DFT results

According to RPBE, cubic PbZrO3 in Pm-3m (remark: doubtful) has a hole effective mass (harmonic mean over directions) of 1.796 m0.

At the RPBE level, t-zirconium(IV) oxide shows a calculated Eg (direct) of 4.029 eV. As measured, ZrO2 (tetragonal, P42/nmc) has a smallest direct gap of 5.87 eV (film, nanostructure, 5 nm layers in Al2O3 nanolaminate, Al2O3 absorption subtracted, optical transmission and reflection).